- tetragonal Ba2SrTe2 (No. 127): r2SCAN+rVV10 ε_2^inter(0.5 eV) 12, ε_2^inter(0.75 eV) 13, ε_2^inter(1 eV) 11, ε_2^inter(1.25 eV) 9.0, ε_2^inter(1.5 eV) 4.2, ε_2^inter(2 eV) 4.5
- monoclinic Sr2Pt2Ge (No. 15): DFT (r2SCAN) ε_2^inter(3 eV) 9.3, ε_2^inter(5 eV) 7.5
- tetragonal Ta3Fe (No. 123): DFT (r2SCAN) ε_2^inter(0.5 eV) 93, ε_2^inter(0.75 eV) 60, ε_2^inter(1 eV) 41, ε_2^inter(1.25 eV) 38, ε_2^inter(1.5 eV) 32, ε_2^inter(2 eV) 21
- rhombohedral BaRh2Ga (No. 166): DFT (r2SCAN) ε_2^inter(0.5 eV) 24, ε_2^inter(0.75 eV) 20, ε_2^inter(1 eV) 22, ε_2^inter(1.25 eV) 19, ε_2^inter(1.5 eV) 15, ε_2^inter(2 eV) 11